Computed values

elementary step CH3CH(CH3)OH* → CH3C(CH3)OH* + H* over Mo(110) in the presence of 1.7 adsorbed PhEt molecules per nm², 1.75 nm² cell, PhEt: ethylbenzene
functional: optB88-vdW//rev-vdW-DF2
remark: the same calculation in rev-vdW-DF2 missed its lab check on clean surfaces' barriers; the search may have missed a lower arrangement of the layer; the clean surface's cell may differ in width
ΔEa,app (covered − clean), with gas-phase reference states: 0.26 eV

reaction Rh(hfac)(CO)2* → Rh(CO)2* + hfac* on Rh(111) precovered with 11.4 Al per nm², 1.57 nm² cell, hfac: hexafluoroacetylacetonate
functional: optB88-vdW//rev-vdW-DF2
remark: the same calculation in rev-vdW-DF2 missed its lab check on clean surfaces' barriers; the layer has a lower arrangement that the search missed; the surface itself rearranges; the search may have missed a lower arrangement of the layer; it binds differently on the clean surface
ΔEa,app (covered − clean), with gas-phase reference states: -2.52 eV

elementary step RuOF4* → RuF4* + O* on F-covered Ru(0001) with 11.8 preadsorbed F atoms per nm², surface cell area 1.02 nm²
functional: r2SCAN+rVV10//rev-vdW-DF2
remark: the same calculation in rev-vdW-DF2 missed its lab check on clean surfaces' barriers; it binds differently on the clean surface
ΔEa,app (covered − clean), with gas-phase reference states: 5.48 eV

reaction Ir(C2H4)2(acac)* → Ir(CH3C(O)CC(CH3)O)(C2H4)2* + H* on Ir(111) precovered with 15.5 Zn per nm², 1.61 nm² cell, acac: acetylacetonate
functional: RPBE//rev-vdW-DF2
remark: the barrier may be far too high, as the path may not begin at the reactant's lowest pose; it binds differently on the clean surface
ΔEa,app (covered − clean), with gas-phase reference states: 2.15 eV